Calculated properties

Within r2SCAN meta-GGA, cubic YbB6 (Pm-3m) is found to have a shear sound velocity of 3.96 km s⁻¹.